Simulation summary

Compound & Case & Method & Remark & Impurity segregation energy to the cleaved TiN face from substitutional solution in bulk NiSi2 (negative favours segregation) [eV] \\
\hline
Al on a Si site at the Si-terminated NiSi2(111)/N-terminated TiN(111) coincidence interface & one solute per 0.88 nm² of interface, lattice-matched at 7:12 surface cells with a 10.9° twist, mismatch strain of -2.8% and -2.8% taken up by TiN & DFT (r2SCAN) & not checked against measurements; an idealized interface, with no sites tried inside the TiN; may not be fully relaxed; the conductor would break within itself first; the fracture surfaces are metastable & 0.01 \\